## HfZr2Ni4Bi4 (Fmm2), neutral Bi vacancy (4-fold site), 33-atom cell, from the pure elements
r2SCAN results
energy of formation: 4.42 eV

## Mg4Au2Ag3 (P-3m1), neutral Mg-on-Ag antisite (8-fold site), 36-atom cell, from the pure elements
rMS-RPBEl results
remark: doubtful: it includes the strain energy of another functional's geometry
energy of formation: 0.33 eV

## HgZn<sub>3</sub>SeTe<sub>3</sub> (Amm2), neutral V<sub>Te</sub> (next to 1 Hg and 3 Zn), 32-atom cell, from the pure elements
optPBE-vdW results
remark: doubtful: it includes the strain energy of another functional's geometry
energy of formation: 0.79 eV

## Mo<sub>2</sub>RuAl<sub>5</sub> (P4/mmm), neutral V<sub>Al</sub> (next to 8 Al and 4 Mo), 32-atom cell, from the pure elements
PET-MAD-S 1.6 (machine-learned potential) results
energy of formation: 1.55 eV

## NbPd<sub>6</sub>Cu (P4/mmm), neutral V<sub>Nb</sub>, 32-atom cell, from the pure elements
PBEsol results
energy of formation: 3.77 eV

## MoPt<sub>2</sub>Ag (P4/mmm), neutral V<sub>Ag</sub>, 32-atom cell, from the pure elements
r²SCAN+SOC results
remark: doubtful: it includes the strain energy of another functional's geometry
energy of formation: 1.11 eV

## VW<sub>2</sub>TaS<sub>8</sub> (P3m1), neutral Vac<sub>W</sub> (site 1 of 2), 36-atom cell, from the pure elements
rVV10 results
energy of formation: 5.01 eV

## Mo<sub>3</sub>VSe<sub>4</sub>Te<sub>4</sub> (P1), neutral Vac<sub>Te</sub> (site 3 of 4), 24-atom cell, from the pure elements
HSE06 results
remark: doubtful: it includes the strain energy of another functional's geometry
energy of formation: 2.50 eV